Computed values

- InBi₂AsTa₄O₁₆ (P1): GGA-PBEsol low-frequency dielectric constant 38.6
- MgAl2SnO6 (R3), +0.5% biaxial strain in the (0001) plane: GGA-PBEsol volume 9.8 Å³ per atom
- HfSn2C3 (P3m1): r²SCAN CBM effective mass 0.59 m0
- titanium zirconium nitride TiZr₂N (Immm): GGA-PBEsol (remark: without LO-TO splitting) ω_max(Γ) 643 cm⁻¹